First-principles data

We ran r²SCAN on a neutral missing aluminum atom (v_Al) (next to 4 Al, 9 Co and 1 Cu) in intermetallic Co3CuAl2 (P4mm, #99) (supercell size: 24 atoms) and found that its density of states within about 0.4 eV of the Fermi level is 0.701 states/eV per atom, its spin polarisation near the Fermi level is -53.65 %, its net spin moment of the cell is 17.22 μB and its largest spin moment on one atom is 1.706 μB.
We ran N12 on substitutional zinc on the copper site (Zn_Cu) in AgCu2O4 (silver copper oxide) (C2/c, #15) (1 of 8 replaced) and found that its density of states within about 0.4 eV of the Fermi level is 0.404 states/eV per atom.
We ran r²SCAN on intermetallic La4Pd3Ag (Pmm2, #25) and found that its density of states within about 0.4 eV of the Fermi level is 0.812 states/eV per atom.
When intermetallic MgAg3Ga3 (R-3, #148) is calculated with r²SCAN, the density of states within about 0.4 eV of the Fermi level is 0.227 states/eV per atom.
When substitutional copper on the platinum site (Cu_Pt) in intermetallic Nb6PtAg (Pm-3, #200) (1 of 4 replaced) is calculated with WC, the density of states within about 0.4 eV of the Fermi level is 1.062 states/eV per atom.
When Ti2V3Fe (R-3m) is calculated with SG4, the density of states within about 0.4 eV of the Fermi level is 1.107 states/eV per atom.
We ran r²SCAN+rVV10 on 1T-ZrTe2 (P-3m1) and found that its density of states within about 0.4 eV of the Fermi level is 0.239 states/eV per atom.
When substitutional iridium on the cobalt site (Ir_Co) in Heusler MnCo2Si (Fm-3m, #225) (1 of 16 replaced) is calculated with r²SCAN, the density of states within about 0.4 eV of the Fermi level is 0.309 states/eV per atom, the spin polarisation near the Fermi level is 85.21 %, the net spin moment of the cell is 40 μB and the largest spin moment on one atom is 3.230 μB.